First-principles data

NbTi<sub>2</sub>MoN<sub>4</sub> (P4/mmm) / DFT (PBEsol) / electronic density of states near the Fermi level (within about 0.2 eV) 0.533 states/eV per atom
rhombohedral lanthanum cobaltite / WC / electronic density of states near the Fermi level (within about 0.2 eV) 0.805 states/eV per atom / spin polarisation of the electronic states near the Fermi level -72.78 % / largest local magnetic moment (spin contribution) 1.299 μ_B
GeBi<sub>2</sub>I<sub>2</sub> (R-3m) / PBE+D3 (remark: doubtful) / electronic density of states near the Fermi level (within about 0.2 eV) 0.035 states/eV per atom
ZrTaGe2 (Pmm2), on the lattice of TiTaGe2 / DFT-LDA / electronic density of states near the Fermi level (within about 0.2 eV) 0.444 states/eV per atom / average Fermi velocity 6.013 10⁵ m/s
NdIr3B2 (P6/mmm), +2.4% uniaxial strain along [11-20], other dimensions held / DFT-LDA / electronic density of states near the Fermi level (within about 0.2 eV) 1.959 states/eV per atom / spin polarisation of the electronic states near the Fermi level 91.81 % / largest local magnetic moment (spin contribution) 3.282 μ_B
TiMo (Cmmm) / DFT-LDA / electronic density of states near the Fermi level (within about 0.2 eV) 1.067 states/eV per atom / average Fermi velocity 4.934 10⁵ m/s
TaWS<sub>2</sub>Se<sub>2</sub>, isolated sheet / PW91 / electronic density of states near the Fermi level (within about 0.2 eV) 0.475 states/eV per atom
lanthanum hexaboride (Pm-3m) / DFT-LDA / electronic density of states near the Fermi level (within about 0.2 eV) 0.135 states/eV per atom